First-principles data

compound & symmetry & theory & remark & highest phonon wavenumber at q = 0 (without LO–TO splitting) [cm⁻¹] \\
\hline
ordered SnS0.2Te0.8 & R-3m, #166 & MACE-MPA-0 (machine-learned potential) & without LO-TO splitting & 178 \\
ZnGaSnSb3 & Imm2 & GGA-PBEsol & without LO-TO splitting & 209 \\
In5Sn2 & C2/m, #12 & MACE-MPA-0 (machine-learned potential) & doubtful: it relaxed to a cell whose proportions differ from the given one's by over 8%; without LO-TO splitting & 93 \\
Co4PdCu & P-6, #174 & DFT-LDA & without LO-TO splitting & 296 \\